Computed values

formula & symmetry & case & method & remark & result \\
\hline
MoCl$_{5}$ adsorption on OH- and H-covered Si(100)-2×1, one OH and one H per dimer, all OH on the same side of the row & - & adsorbed without dissociation, 0.85/nm² & r2SCAN+rVV10 & the gap nearly closes, so it's sensitive to the cell and method & Q$_{Bader}$(adsorbate), net -0.34 e; adsorption-induced vacuum level shift 1.06 eV; adsorbate magnetic moment, Hirshfeld spin analysis, magnitude 1.22 μ_B \\
WSi$_{2}$ & I4/mmm, No. 139 & vacancy-mediated Au diffusion, occupying the W lattice site, associated with a missing W atom & PBEsol on r2SCAN geometries & not checked against measurements; may not be converged with the cell's size & E$_{b}$(solute–vacancy), with E$_{b}$ > 0 for attraction 0.43 eV \\
Al(Me-amd)(CH$_{3}$)* → Al(CH$_{3}$)* + Me-amd* on Al/Rh-terminated RhAl(110) & - & Me-amd: N,N'-dimethylacetamidinate & rev-vdW-DF2 & this method puts whole depositions too far uphill & reaction energy at infinite separation of the adsorbed species 0.13 eV \\
w-GaN:B with B at 8.33% of cation sites & - & (0001) epitaxial film, -1% biaxial strain, alloy modeled by one Ga$_{44}$B$_{4}$N$_{48}$ SQS & LDA & not checked against measurements & lattice constant a 3.070 Å; c 5.084 Å \\
a-InGaZnO (In:Ga:Zn = 2:1:3) & - & Zn atom (bonded to 4 O; 3.91 Å from the defect) at an O vacancy holding one H (charge -1; as H on metal; the missing O was bonded to 1 In, 2 Ga and 1 Zn; nearest metals Ga at 1.3 Å, In at 1.7 Å, Zn at 2.7 Å, Ga at 3.1 Å and Zn at 3.3 Å) & HSE06 on r2SCAN geometries & such values missed their lab check; a learned potential made the glass; metals trap two of the electrons, and in HSE06 such forms are almost never as stable as charge +1 & ⁶⁷Zn quadrupolar coupling constant C_Q 38.8 MHz \\
bilayer of WSSe (S-W-Se from the bottom) on WSSe (Se-W-S from the bottom) with its upper layer shifted 5/6 of the cell's long diagonal from AbA AcA stacking & - & sites lettered from the bottom, anions in capitals, AbA BaB is at 1/3 & r2SCAN+rVV10 & not checked against measurements & E − E(AbA BaB) 46.98 meV per unit cell; van der Waals gap (distance between facing atomic planes) 3.454 Å \\
w-AlN:Lu with Lu at 8.33% of cation sites & - & zero stress, one Al$_{44}$Lu$_{4}$N$_{48}$ special quasirandom structure (SQS) & r2SCAN+rVV10 & - & Al effective coordination number 4.0; average bond length of Al 1.897 Å; Lu effective coordination number 4.0; average bond length of Lu 2.137 Å; N effective coordination number 3.9; average bond length of N 1.905 Å \\
low-density amorphous InGaZnO$_{4}$ (5.53 g/cm³) & - & O atom (bonded to 1 In, 1 Ga and 1 Zn at 1.84 to 2.07 Å), quenched sample no. 8, free of defects & r2SCAN with semicore states & such values missed their lab check; a learned potential made the glass & C_Q (e²qQ/h) of ¹⁷O 5.33 MHz \\
alpha-quartz SiO$_{2}$ & P3$_{2}$21, No. 154 & C$_{Si}$-Sn$_{Si}$, charge +1, spin 1/2, about C1 symmetry, nucleus: O with 2 Si at 1.60 to 1.62 Å, 2.56 Å from the atom with the most spin & HSE06 & - & isotropic ¹⁷O hyperfine constant A$_{iso}$ -2.25 MHz; ¹⁷O dipolar hyperfine coupling T (A∥ = a$_{iso}$ + 2T) -10.0 MHz; ¹⁷O quadrupolar coupling constant C$_{Q}$ -5.25 MHz; asymmetry of the EFG tensor 0.47; local spin population from Voronoi analysis 0.052 electrons; s-projected spin magnetization within the atom's PAW sphere 0.001 electrons \\
reaction of Zr(OH)$_{3}$(OZr(OH)$_{3}$) with NH$_{3}$ in water to yield Zr(OH)$_{3}$(NH$_{2}$) and Zr(OH)$_{4}$ & - & undissociated solutes at 1 mol L⁻¹ in pure water, no explicit solvent molecules & ωB97M-V/SMD//B3LYP-D4 & checked against only a few measurements & ΔG at 25 °C 69.9 kJ/mol; electronic energy change of the reaction 77.8 kJ/mol \\
(0001) surface of β-Si$_{3}$N$_{4}$ with NH$_{2}$ and NH coverages of 6.0 and 6.0 nm⁻² & - & Cl atom (in Cl3Zr; bonded to Zr; accepting an H bond from N; one of 2 alike) of the adsorbed product of the step N-H* + ZrCl4 → N-ZrCl3* + HCl, adsorbate coverage of 0.67 per nm² & r2SCAN ΔSCF on r2SCAN+rVV10 geometries & its lab check passed, but had no case like this; the product may have lower forms & E$_{B}$(Cl 2p3/2) (adsorbate-free surface E$_{vac}$ = 0, calibrated to one experimental line) 201.53 eV \\
Mo deposition on an Mo(110) substrate by thermal ALD with sequential exposures to MoCl$_{5}$ and then NH$_{3}$ & - & doses: 10 Pa for 2 s then 100 Pa for 10 s, with 5 s purges & a mean-field microkinetic model on RPBE//rev-vdW-DF2 (worse than guessing on published processes) & this model missed its lab check; etching; that may be false, as this functional puts deposition too far uphill; etching may be this functional's error & net GPC (Mo, 400 °C) -0.32 atoms/nm² \\
aqueous-phase process Si(OH)$_{3}$(NH$_{2}$) + H$_{3}$PO$_{4}$ → NH$_{3}$ + Si(OH)$_{3}$(OP(O)(OH)$_{2}$) & - & undissociated solutes at 1 mol L⁻¹ in pure water, no explicit solvent molecules & DLPNO-CCSD(T)/CBS//B3LYP-D4 plus ωB97M-V/SMD solvation & checked against only a few measurements & ΔG at 25 °C -39.1 kJ/mol \\
reaction VO(OH)$_{3}$(g) + e⁻ → V(OH)$_{3}$⁺(g) + O⁻(g) + e⁻ & - & - & B2GP-PLYP-D3(BJ)//ωB97X-D3(BJ) & not checked against measurements & thermodynamic energy threshold E$_{thr}$ at 0 K 12.80 eV \\
a-HfO$_{2}$ slab with 6.7 surface OH per nm² & - & reaction Hf(NMe2)4 → HfC8H24N4(H)* (in which the surface's O-H bond parts, with what it took from the surface in brackets; Hf(NMe2)4 = tetrakis(dimethylamido)hafnium) at a full inhibitor layer of hexamethyldisilazane (bound by SiMe3(NHSiMe3) + H* → SiC3H9* + SiC3H11N; 2.5 per nm²), less one molecule per cell,, 1.19 nm² supercell & HSE06-D3(BJ)//r2SCAN+rVV10 & not checked against measurements; one patch of a glass that a learned potential made & E$_{TS}$ relative to the separated reactants -0.99 eV; activation barrier relative to the adsorbed state 0.23 eV; ΔE$_{TS}$, inhibited minus uninhibited surface, each at its best site 1.49 eV \\
amorphous In-Ga-Zn oxide (In:Ga:Zn = 2:1:2) & - & Ga atom (with a share of the trapped electrons; neighbours O at 1.86, 1.89 and 1.94 Å; nearest metal In at 2.69 Å; 1.48 Å from the defect) at an O vacancy holding one H (charge -1; as H on metal; the missing O was bonded to 1 In, 1 Ga and 2 Zn; nearest metals Ga at 1.5 Å, In at 1.9 Å, Zn at 2.2 Å, In at 3.0 Å and In at 3.6 Å) & HSE06 ΔSCF on r2SCAN geometries & not checked against measurements; a learned potential made the glass; metals trap two of the electrons, and in HSE06 such forms are almost never as stable as charge +1; without the cell's charged background, about 0.2 eV higher per unit of positive charge & ΔE$_{B}$(Ga 2p) with respect to the pristine-film Ga average -0.50 eV \\